ωB97X-D3(BJ) predicts that gaseous InH3(C2H4)⁺ (doublet, rearranged, cation of: (ethylene)trihydridoindium) has an In-H distance (min.) of 1.669 Å and an In-C distance (min.) of 2.497 Å.

ωB97X-D3(BJ) predicts that gaseous InH(NH3)⁻ (doublet, in loosely held pieces, anion of: amminehydridoindium) has an In-H distance (min.) of 1.891 Å and an In-N internuclear distance of 3.281 Å.

PBE0-D3(BJ) gives gaseous [InH2Me]2 a shortest In-H bond in the coordination sphere of the central atom of 1.714 Å, a longest In–H coordination distance at the In center of 1.951 Å, a d(In-C), centre to ligand of 2.142 Å, an intrinsic atomic orbital charge on the central In of 0.64 e, a q(In) of the central atom from Bader analysis of 1.15 e and a distance between the two central atoms of 2.954 Å.

ωB97X-D3(BJ) predicts that gaseous InH3(PMe3)⁻ (doublet, in loosely held pieces, anion of: trihydrido(trimethylphosphine)indium) (remark: the ion is at best metastable) has an In-H distance (min.) of 1.787 Å and an In-P internuclear distance of 4.980 Å.

ωB97X-D3(BJ) predicts that gaseous InH2(SiMe3)⁺ (doublet, in loosely held pieces, cation of: dihydrido(trimethylsilyl)indium) has an In-H distance (min.) of 2.872 Å and an In-Si internuclear distance of 2.748 Å.

ωB97X-D3(BJ) gives gaseous InH2(AsH3)⁻ (singlet, anion of: (arsine)dihydridoindium) a shortest In–H bond length (central atom to ligand) of 1.886 Å, a largest In–H separation between centre and ligand of 1.923 Å, an In-As internuclear distance of 2.993 Å, a smallest As–In–H valence angle of 61 °, a maximum As–In–H valence angle of 81 ° and a H–In–H angle of 91 °.